Formula & Symmetry & Case & Functional & Remark & Result \\
\hline
monoclinic PtSeTe & C2/m & (010) facet, film 4.0 angstroms in thickness & PBEsol & - & density of states within about 0.2 eV of the Fermi level 0.446 states/eV per atom \\
hexagonal barium nickelate & P63mc & Sc(Ba) center, site fraction 1/6 & HSE06 & - & calculated widest gap near the Fermi level 1.747 eV; calculated gap between filled and empty levels 0.000 eV; net spin moment of the cell 1 μB; largest spin moment on one atom 0.498 μB \\
trigonal Nb3Mo3Al2C4 & P3m1 & neutral V(Nb) center (site 1 of 3), 48-atom simulation cell & r2SCAN & - & mean outward shift of the defect site's first shell of neighbours 0.005 Å; largest shift of a host atom 0.126 Å \\
monoclinic Ti8N3O & C2/m & C(N) center (site 1 of 2), site fraction 1/9 & HSE06 & - & substitution energy 1.99 eV \\
TiNi2CuAl2 & Amm2 & - & MACE-MPA-0 (machine-learned potential) & - & bulk modulus 145 GPa \\
In2AuCoSb2 & - & (11-20) film, ~9 Å thick, indexed on the ordered crystal's axes, outermost In replaced by Sn & PBEsol & - & density of states within about 0.2 eV of the Fermi level 0.612 states/eV per atom \\
monoclinic InB5P3As3 & Cm & - & GFN1-xTB (tight binding) & doubtful: it relaxed to a cell whose proportions differ from the given one's by over 8% & density of states within about 0.4 eV of the Fermi level 0.224 states/eV per atom \\
orthorhombic InGa3PAs3 & Pmm2 & Pb(Ga) center (next to 3 As and 1 P), site fraction 1/12 & AM05 & doubtful: it includes the strain energy of another functional's geometry & substitution energy 1.70 eV \\
cubic CaLaInGa & F-43m & - & PBEsol & - & volume 26.7 Å³/atom \\
hexagonal Y3IrPd2Al3 & P-62m & - & HSE06 & doubtful: it includes the strain energy of another functional's geometry & formation energy -1.03 eV/atom \\
rhombohedral CaY2Al9 & R-3m & neutral Y(Al) center (site 2 of 3), 48-atom cell, chemical potentials of the pure elements & HSE06 & doubtful: it includes the strain energy of another functional's geometry & formation energy -0.02 eV \\
monoclinic Sr2Ca2SiGe3N4 & Pm & - & LDA & - & density of states within about 0.4 eV of the Fermi level 0.189 states/eV per atom \\